Crystal & Functional & Remark & Shortest distance to an Rh atom at the most stable adsorption site [angstrom] & Height h at the preferred adsorption site, above the top atom of the clean surface [angstrom] & Bader charge at the preferred adsorption site [e] & Unsigned Hirshfeld spin moment of the adatom in its ground-state adsorption site [μB] \\
\hline
Mo/Rh(111) (single Mo adatom, 0.25 ML Cl) & GGA-PBEsol & the adatom is metastable, as it's lower once it enters or rearranges the surface; the added element's arrangement is assumed & 2.26 & -0.03 & 1.18 & 0.00 \\